Experimentally, KF (NaCl structure, Fm-3m) at ambient pressure has a band gap of 10.72 eV. According to HSE, B1 KF (at 15 gigapascals) has a calculated minimum direct band gap of 9.975 eV.
At the GGA-PBEsol level, Zn2STe (space group R3m) (+1.5% biaxial strain in the (0001) plane) shows a single-crystal elastic constant C33 of 108.4 GPa, a single-crystal elastic constant C44 of 24.08 GPa, a strain-induced change in total energy of 3.033 meV per atom, an average in-plane stress (σ$_{xx}$ + σ$_{yy}$)/2 (tensile > 0) of 1.714 GPa, a Poisson's ratio (Hill) of 0.290 and an aggregate compressional wave velocity V$_P$ of 4.254 km/s.